Calculated properties

Calculations on Ca1 F2 La2 S3 (I4/mmm) with r²SCAN yield an E_f of -3.15 eV/atom.
With r²SCAN, we obtain for ZrAs2O7 (P21/c) an E_f of -2.05 eV/atom.
Calculations on Ba1 F12 Sb2 (P-1) with r²SCAN+rVV10 yield an E_f of -2.94 eV/atom.
Calculations on O3 Sb1 Tl3 (Pc) with r²SCAN+rVV10 yield an E_f of -1.01 eV/atom.